Simulation summary

r2SCAN predicts that rhombohedral RbLi6TaO6 (R-3m, rhombohedral) has an in-plane (ab) hole effective mass of 1.6 m_0 and a c-axis hole effective mass of 4.4 m_0. r2SCAN predicts that barite-type calcium sulfate has a hole eff. mass (b direction) of 2.3 m_0, a c-axis hole effective mass of 11 m_0 and a hole effective mass along the a axis of 20 m_0. r²SCAN+rVV10 gives C8H12Cl4N4S2Zn (P-1) a hole effective mass at 20° from [1−10] of 1.5 m_0, a hole effective mass at 5° from the c axis of 3.6 m_0 and a hole effective mass at 18° from [110] of 6.2 m_0. r2SCAN gives orthorhombic CsCuPdF5 (Imma, orthorhombic) a hole effective mass along the a axis of 0.52 m_0, a c-axis hole effective mass of 4.2 m_0 and a hole eff. mass (b direction) of 8.0 m_0. r²SCAN+U gives Rb2MnCl2F2 (I4/mmm) an in-plane (ab) hole effective mass of 15 m_0 and a c-axis hole effective mass of 5.5 m_0. r²SCAN+U gives orthorhombic Ca2AlCrO5 (Ima2, orthorhombic) a hole eff. mass (b direction) of 2.1 m_0 and a c-axis hole effective mass of 2.1 m_0. r²SCAN+rVV10 predicts that triclinic Ag3(CO3)2 (P-1, triclinic) has a hole effective mass perpendicular to the ab plane of 0.65 m_0 and an effective mass of holes in the [110] direction of 4.0 m_0. r2SCAN gives orthorhombic Bi2InTaO7 (Imma, orthorhombic) a hole effective mass along the a axis of 1.7 m_0, a hole eff. mass (b direction) of 2.5 m_0 and a c-axis hole effective mass of 12 m_0. r2SCAN gives rhombohedral Li12PuN6 (R-3, rhombohedral) an in-plane (ab) hole effective mass of 49 m_0 and a c-axis hole effective mass of 23 m_0. r2SCAN predicts that hexagonal Cs2CeGe3O9 (P6_3/m, hexagonal) has an in-plane (ab) hole effective mass of 18 m_0 and a c-axis hole effective mass of 2.4 m_0. r2SCAN gives tetragonal NdPuZn2Sb2O2 (P4mm, tetragonal) an in-plane (ab) hole effective mass of 0.34 m_0 and a c-axis hole effective mass of 2.1 m_0. r2SCAN gives rhombohedral Ba2Sr(BO3)2 (R-3m, rhombohedral) an in-plane (ab) hole effective mass of 1.3 m_0 and a c-axis hole effective mass of 17 m_0. r²SCAN+rVV10 predicts that Ba3GdInS6 (R-3c) has an in-plane (ab) hole effective mass of 1.9 m_0 and a c-axis hole effective mass of 2.1 m_0. r²SCAN+rVV10 gives orthorhombic TeSeO4 (Pmmn, orthorhombic) a hole eff. mass (b direction) of 0.81 m_0, a c-axis hole effective mass of 0.83 m_0 and a hole effective mass along the a axis of 3.7 m_0. r2SCAN gives orthorhombic BaSrPdO3 (Imm2, orthorhombic) a hole eff. mass (b direction) of 1.1 m_0 and a hole effective mass along the a axis of 2.4 m_0. r²SCAN+U predicts that orthorhombic manganese orthoborate (Pnnm, orthorhombic) has a hole effective mass along the a axis of 4.2 m_0, a hole eff. mass (b direction) of 7.0 m_0 and a c-axis hole effective mass of 24 m_0. r2SCAN predicts that CsSn2(AsO4)3 (R-3c) has an in-plane (ab) hole effective mass of 12 m_0 and a c-axis hole effective mass of 21 m_0. r2SCAN gives Li6HfTi2N6 (P-3) an in-plane (ab) hole effective mass of 0.50 m_0 and a c-axis hole effective mass of 6.1 m_0. r2SCAN gives hexagonal La3UO6Cl3 (P6_3/m, hexagonal) an in-plane (ab) hole effective mass of 1.8 m_0 and a c-axis hole effective mass of 1.6 m_0. r²SCAN+rVV10 predicts that tetragonal BaSrZrS4 (I4mm, tetragonal) has an in-plane (ab) hole effective mass of 1.4 m_0 and a c-axis hole effective mass of 0.53 m_0. r2SCAN predicts that rhombohedral Y6ReO12 (R-3, rhombohedral) has an in-plane (ab) hole effective mass of 28 m_0 and a c-axis hole effective mass of 6.0 m_0. r2SCAN predicts that orthorhombic CsRa2BiO5 (Immm, orthorhombic) has a c-axis hole effective mass of 1.6 m_0, a hole effective mass along the a axis of 3.3 m_0 and a hole eff. mass (b direction) of 3.6 m_0. r²SCAN+rVV10 predicts that OsBrCl4 (P-1) has a hole effective mass at 11° from [1−10] of 3.0 m_0, a hole effective mass at 14° from [10−1] of 6.9 m_0 and a hole effective mass at 17° from [111] of 8.6 m_0. r²SCAN+rVV10 predicts that monoclinic C17H14AgClN2O5 (P2_1/m, monoclinic) has a hole eff. mass (b direction) of 0.93 m_0 and a c-axis hole effective mass of 29 m_0.